Calculated properties

[r2SCAN ΔSCF] InGaZnO4 in the amorphous state, O atom (neighbours Ga at 1.92 Å (which has 4 O), Ga at 2.12 Å (5 O), In at 2.16 Å (5 O), In at 2.22 Å (5 O); 3.6 Å from the defect) at interstitial H (charge -1; as H on metal; nearest metals Zn at 1.7 Å, In at 1.9 Å, Zn at 2.6 Å, Zn at 3.4 Å and Ga at 3.4 Å) (remark: not checked against measurements; a learned potential made the glass; usually not the lowest form at this charge; without the cell's charged background, about 0.2 eV higher per unit of positive charge): core-level O 1s binding-energy shift (relative to its element's mean in the defect-free film) = 0.72 eV
[r2SCAN ΔSCF on r2SCAN+rVV10 geometries] dried non-crystalline SiO2 with strained, surface-exposed Si and free OH at an areal density of 1.4 nm⁻², O atom (in C6H15O3Si; bonded to C and Si; accepting an H bond from O) of reacted Si(OEt)4 (split into C6H15O3Si (on O) and C2H5O (on Si)), adsorption density 0.69 nm⁻² (remark: not checked against measurements; one small patch, and a learned potential made the glass; the surface is metastable, as it has a lower form; other products may be lower): core-level O 1s binding-energy shift (relative to O bonded to C and Si in gaseous Si(OEt)4) = 0.62 eV, initial-state part of the O 1s shift (relative to O bonded to C and Si in gaseous Si(OEt)4) = 1.37 eV, final-state (screening) part of the O 1s shift (relative to O bonded to C and Si in gaseous Si(OEt)4) = -0.75 eV